At the rev-vdW-DF2 level, CH₂C(C)C(CH₂)CH₂ adsorbed on the Ru (10-15) facet shows a shortest bond from adsorbate C to surface Ru of 2.04 Å and a longest C-C bond length within the adsorbate of 1.49 Å.